With r2SCAN, we obtain for AgAlGe₂O₆ (C2/c) a field gradient Vzz (Ge) of -4.66 ×10²¹ V/m², a field gradient's asymmetry (Ge) of 0.11, a quadrupole coupling size (Ge) of 22.1 MHz and a highest NQR line (Ge) of 3.68 MHz.
With r2SCAN, we obtain for ScHfAu₂Ga₂ (P6̄m2) a unscreened plasma energy of free electrons of 3.30 eV, a least unscreened plasma energy over polarisations of 3.02 eV, a lowest plasmon of 13.42 eV, a sunlight absorbed by an opaque piece of 48 %, a daylight through a 10 nm film of 23 % and a width of hyperbolic range of 0.00 eV.
Calculations on CaAgZn (C2/m) with r2SCAN yield a mean Bader charge (Ca) of 1.38 e, a mean Bader charge (Ag) of -0.92 e and a mean Bader charge (Zn) of -0.46 e.
Calculations on Y₃CoGa₃Ge₂ (P6̄2m) with r2SCAN yield a plasma frequency of 2.74 eV, a rms Fermi velocity of 4.68 ×10⁵ m/s, a resistivity times mean free path of 32.0 ×10⁻¹⁶ Ω m², a lowest plasma frequency of 2.61 eV, a highest plasma frequency of 3.00 eV and a resistivity times mean free path along best axis of 27.2 ×10⁻¹⁶ Ω m².